Compound  Case  Functional  Remark  Distance from the projectile to the nearest atom at 38.6 fs [Å]  Distance from the projectile to the nearest atom at 45.5 fs [Å]  Distance from the projectile to the nearest atom at 65 fs [Å]  Distance from the projectile to the nearest atom at 84.9 fs [Å]  Distance from the projectile to the nearest atom at 251.6 fs [Å]  Distance from the projectile to the nearest atom at 374.5 fs [Å]
Cl-terminated Si(100)-(2×1) with 3.4 Cl per nm² replaced by F  one impact of a neutral 25 eV Ar atom, normal incidence, impact parameter 1.55 Å to F (1.5 Å above the top) and 1.89 Å to Si (at the top), slab at 0 K, depths below the host's highest atom, negative above it  r2SCAN molecular dynamics  one trajectory, not a mean  2.28  1.95  1.87  2.07  2.69  2.94